First-principles data

Formula, Symmetry, Case, experimental value, Theory, Remark, Workfunction [eV]
molybdenum disilicide, "I4/mmm, no. 139", "(101) surface, outer planes as cut: Mo/Si/Si/Mo at depths of 0.0/1.0/2.0/3.0 Å, axes: 3.2 × 3.2 × 7.9 Å", MoSi2 (I4/mmm): work function = 4.73 eV, RPBE//rev-vdW-DF2, not checked against measurements, 3.38